PET-MAD-S 1.6 (machine-learned potential) gives a neutral Pt-on-Y antisite defect in Y2PtN2 (space group I4/mmm) (25-atom cell, μi = μi(pure element)) an E_f of 6.85 eV.
r2SCAN gives a neutral vanadium-site vacancy in Ca2VO3 (space group Immm) (36-atom host supercell) an average outward movement of the atoms coordinating the defect site of 0.268 Å and a maximum displacement of a host atom from its unrelaxed position of 0.365 Å.
PBEsol gives the (110) surface of V2MoCr (space group Fm-3m) (8.4 Å film) a work function Φ of 4.73 eV.
PBEsol gives the (110) face of LiZrRhPb (space group F-43m) (film 9.2 angstroms in thickness) a calculated electronic band gap of 0.00 eV.
r2SCAN predicts that K2HgTe2 (space group Ibam) has a calculated largest spacing between adjacent energy levels near the Fermi level of 1.357 eV and a calculated E_LUMO − E_HOMO of 1.357 eV.
r2SCAN gives Ti4CoNi3Si4 (space group Pm) an average nearest-neighbor distance around Co (CN = 4) of 2.293 Å and an average nearest-neighbor distance around Ni (CN = 4) of 2.312 Å.
MS0 gives ordered BaSi0.5Ge0.5Te3 (space group P1) an average electron effective mass of 0.61 m_0.
PBEsol predicts that a neutral Sn-site vacancy (site 5 of 5) in La3ScSn12 (space group P4/mmm) (32-atom cell, μi = μi(pure element)) has an E_f of 0.71 eV.
PBEsol gives ThTlTe2Br (space group P21/m) (remark: without LO-TO splitting) a maximum zone-center phonon frequency (no LO-TO splitting) of 186 cm-1.
r2SCAN predicts that Ta4Nb3W3 (space group Amm2) has an average nearest-neighbor distance around Nb (CN = 8) of 2.832 Å.
PBEsol+DMFT gives NiAl (nickel monoaluminide) (space group P213) a calculated electronic band gap of 0.00 eV. When NiAl (CsCl structure, Pm-3m) is measured, the band gap is 0 eV (metallic, no gap).
HSE06 gives a (110) film of MgTaPt2 (about 12 Å thick, with Zn for the outermost Mg) a calculated electronic band gap of 0.00 eV.
PBEsol gives a neutral Te-site vacancy (5-fold site) in Ca6LaTe8 (space group I4/mmm) (30-atom host supercell) a D(E) averaged from about 0.4 eV below to about 0.4 eV above EF of 0.009 states/eV per atom.
r2SCAN gives the (101) face of HfVAu4 (space group P4/mmm) (film 6.4 angstroms in thickness) a mean nearest-neighbour (NN) spacing of 2.560 Å, an extent of the slab's atomic coordinates along the surface normal of 6.394 Å and a shortest interatomic contact of 1.849 Å.
PBEsol gives the (110) surface of BaCuBi (space group I41md) (5.0 Å film) a surface energy of 0.57 J m-2.
PBEsol gives a Se-on-P substitution (next to 1 Al and 3 Ga) in Ga2AlBP4 (space group P3m1) (sublattice concentration 1/16) an energy of substitution of 0.57 eV.
HSE06 gives the (10-10) face of Sr2Ag3In6 (space group P-62m) (film 14.6 angstroms in thickness) a work function Φ of 3.33 eV.
r2SCAN+D4+SOC gives the (001) surface of Bi5Se8 (space group F-43m) (17.9 Å film) a work function Φ of 5.36 eV.
LAK gives a Ge-on-Si substitution (next to 2 Pd, 2 Si and 4 Ti) in ZrTi2PdSi4 (space group Pm) (6.25% Ge-doped) a D(E) averaged from about 0.4 eV below to about 0.4 eV above EF of 0.439 states/eV per atom.
r2SCAN predicts that ordered Hg2NI0.25Cl0.75 (space group P-3m1) has an atomic volume of 27.1 Å³/atom.
HISS predicts that the (100) face of ordered Rb0.5K0.5SbS2 (space group C2) (film 15.2 angstroms in thickness) has a valence band maximum below the vacuum level of 5.25 eV.
HSE06 gives a neutral Zr vacancy in Pb2ZrTiO6 (space group Cm) (40-atom cell) a calculated largest spacing between adjacent energy levels near the Fermi level of 1.928 eV and a calculated E_LUMO − E_HOMO of 1.928 eV.
HSE06 predicts that Ga substituting for Pt in PtZn7 (space group Fm-3m) (1 in 4) has an energy of substitution of 2.11 eV.
PET-MAD-S 1.6 (machine-learned potential) predicts that Hf2ZrC2N (space group P-3m1) has a formation energy of -1.45 eV/atom.
TM gives Hf3Pd2CuZn3 (space group P-62m) a D(E) averaged from about 0.4 eV below to about 0.4 eV above EF of 0.610 states/eV per atom.
r2SCAN predicts that a S-on-P substitution in BaPd2PSb (space group Fmmm) (sublattice concentration 1/6) has a lattice constant a of 6.504 Å, a unit-cell edge length b of 6.508 Å, a lattice parameter c of 21.07 Å, a ⟨d⟩ from the doped site to its 4 NNs of 2.560 Å and a volume change per atom of 0.266 %.
HSE06 gives a neutral N interstitial in Ti5Si3O (space group P63/mcm) (36-atom cell) a D(E) averaged from about 0.4 eV below to about 0.4 eV above EF of 0.349 states/eV per atom.
r2SCAN predicts that the (001) face of ScAlGe (space group I4/mmm) (film 13.7 angstroms in thickness) has a work function Φ of 3.41 eV.
LDA gives a neutral Zn-site vacancy (next to 4 S) in Cd4Zn2S5Te (space group P3m1) (36-atom host supercell) (remark: doubtful: the moment doesn't fit the electron count, so bands are partly filled on this k-mesh) a total magnetic moment per cell of 1.132 Bohr magnetons and a max. atomic spin moment ms of 0.176 Bohr magnetons.
DD-RSH-CAM gives Na2ZnSn2S6 (space group Fdd2) a calculated largest spacing between adjacent energy levels near the Fermi level of 3.723 eV and a calculated E_LUMO − E_HOMO of 3.723 eV. When it is measured, the band gap is 2.71 eV (orthorhombic).
TM predicts that the (100) face of Ca2Rh (space group I4/mcm) (film 10.4 angstroms in thickness) has a work function Φ of 2.64 eV.
HSE06 gives a neutral Pd vacancy (4-fold site) in Pd3ZnO6 (space group Cmmm) (40-atom cell) a calculated E_LUMO − E_HOMO of 0.557 eV, a total magnetic moment per cell of 2 Bohr magnetons and a max. atomic spin moment ms of 0.472 Bohr magnetons.